DFT results

* RuIrSn$_6$ in P6$_3$/mmc: DFT (r2SCAN) formation energy 0.0 eV/atom
* AlBPN in R3m: DFT (r2SCAN) shear modulus 128 GPa, Young's modulus 310 GPa
* BiFe4SbO9 in Pmc21: r2SCAN+U energy above competing phases 14 meV/atom
* Bi$_4$O$_5$S in P4/mmm: r2SCAN+rVV10 magnetic moment 0.0 μB/atom
* La$_2$TiAu$_4$O$_2$ in Pnma: DFT (r2SCAN) magnetic moment 0.0 μB/atom
* Bi$_2$MoO$_6$ in Cmce: DFT (r2SCAN) density 8.41 g/cm³, energy above competing phases 57 meV/atom, cohesive energy 4.69 eV/atom [measured: Bi2MoO6 (γ, koechlinite, Pca21): density 8.26 g/cm³ (pycnometry)]
* hafnium(IV) sulfide in P6$_3$/mmc: r2SCAN+rVV10 density 6.02 g/cm³, energy above competing phases 244 meV/atom, cohesive energy 5.84 eV/atom [measured: HfS2 (P-3m1): density 6.18 g/cm³ (pycnometry)]
* TiTa3O8 in Immm: DFT (r2SCAN) formation energy -3.0 eV/atom
* Mn$_3$Ga$_2$Si$_4$ in Cmcm: DFT (PBEsol) largest atomic moment 0.51 μB, magnetisation 0.00 T, size of the spin polarisation at Fermi level 0.00 %, lead of parallel spins over the best other order -9 meV per magnetic atom
* CoB in Pnma: DFT (r2SCAN) energy given off on taking up solid S 0.71 eV per S atom, mass that the first step takes up as S 107.3 %
* MnGeO4 in I41md: hybrid DFT (HSE06) calculated least direct gap 2.82 eV
* BeNiO2 in P2/m: hybrid DFT (HSE06) calculated least direct gap 3.72 eV, density 4.92 g/cm³, energy above competing phases 230 meV/atom
* Si3O4N2H2 in C2/c: r2SCAN+rVV10 volume 11 Å³/atom
* MgPdV2O6 in P1: r2SCAN+U formation energy -2.1 eV/atom
* Zr$_3$SiO$_8$ in I$\bar{4}$2m: DFT (r2SCAN) volume 11 Å³/atom
* cubic lead titanium oxide: DFT (r2SCAN) density 8.26 g/cm³, energy above competing phases 30 meV/atom, cohesive energy 5.72 eV/atom [measured: PbTiO3 (P4mm): density 7.94 g/cm³]
* ilmenite-type magnesium metagermanate in R$\bar{3}$: the RPA on two polymorphs correction by the RPA to the energy above the start 0.0 meV per atom, energy above the start by the RPA 0.0 meV per atom
* V(AsO3)(O2) in Cc: r2SCANh calculated least direct gap 2.68 eV, density 3.10 g/cm³, energy above competing phases 364 meV/atom
* MnFe in Imma, (010) surface: DFT (r2SCAN) surface energy 2.1 J/m2
* calcium dichloride in P4$_2$/mnm, (210) slab: DFT (r2SCAN) surface energy 0.3 J/m2
* ordered Bi$_2$Te$_{0.5}$S$_{2.5}$ in P2$_1$/m: r2SCAN+rVV10 formation energy -0.4 eV/atom
* Li4NbO5 in P-1, start: HSE06: G₀W₀@HSE06 band gap by G0W0 from HSE06 3.19 eV, least direct gap within one spin by G0W0 from HSE06 3.32 eV, splitting of the conduction edge between the spins by G0W0 from HSE06 0.00 eV, splitting of the valence edge between the spins by G0W0 from HSE06 0.00 eV
* RhOSe in Iba2: r2SCAN+rVV10 calculated band gap 0.0 eV
* TiGeO$_4$ in Cmmm: r2SCAN+U calculated band gap 1.9 eV
* CuTaO$_3$ in P$\bar{1}$: DFT (r2SCAN) formation energy -2.2 eV/atom
* Y$_2$VO$_5$ in C2/c: r2SCAN+DMFT on the frontier bands at 600 K instantaneous local moment along one axis by DMFT on the frontier bands 1 μB
* HfNb$_3$BiS in P4mm: DFT (r2SCAN) density 9.60 g/cm³, energy above competing phases 26 meV/atom, cohesive energy 5.72 eV/atom, states at Fermi level 0.41 per eV per atom
* Ti3AuSb5 in Pnma: r2SCAN+rVV10 formation energy -0.4 eV/atom
* CdZnSn$_2$Sb$_4$ in Pc: r2SCAN+rVV10 volume 33 Å³/atom
* BiSbCl$_8$ in Pnma: hybrid DFT (HSE06) calculated band gap 2.6 eV
* strontium dioxide in Immm, (201) slab: DFT (r2SCAN) surface energy 0.5 J/m2
* CaSnTa$_2$O$_8$ in C2/c, treated as non-magnetic: r2SCAN+rVV10 volume 12 Å³/atom